Computed values

Within r2SCAN, the 12 non-hydroxyl O atoms (those within 4 Å of the defect) at interstitial H (charge +1; as a hydroxyl; nearest metals Ga at 2.4 Å, Ga at 2.5 Å, In at 2.7 Å, Ga at 2.8 Å and In at 3.5 Å) in amorphous InGaZnO4 of low density (5.53 g/cm³) (remark: not checked against measurements; a learned potential made the glass; without the cell's charged background, about 0.2 eV higher per unit of positive charge) is found to have a site-averaged initial-state O 1s CLBE shift relative to the same sites without the defect of 0.19 eV.